First-principles data

Task: estimate the vdW-DF-cx result for Cd$_{2}$GeS$_{4}$ [I-42m].
Answer: hole mass (harmonic mean over directions) 0.859 m_e